Crystal; Symmetry; Functional; Result; lab value
ZrO(NO3)2; R-3; r2SCAN+rVV10; calculated E_g (direct) 3.80 eV; -
Fe9Si; #166; r²SCAN; "crystal density 7.66 g cm⁻³; ΔE vs. competing phases 4 meV/atom; E_coh per atom 4.77 eV atom⁻¹; density of states at the Fermi level 0.52 per eV per atom"; Fe0.9Si0.1 (disordered bcc solid solution, Im-3m): density 7.55 g/cm³ (298 K, approximate value)